Calculated properties

With LDA on r²SCAN+rVV10 geometries, we obtain for the 180° domain wall on (010) in polar orthorhombic (Pca21) HfO2 (with the tetragonal pattern kept and the polar layers in register, strained across the polar axis by 0% along a and -3% along b) (remark: not checked against measurements; may be far too low, as this method favours a form midway through the step) a domain-wall migration barrier for a one-step shift of the whole wall, with O staying in its cation tetrahedron of 72.1 mJ/m².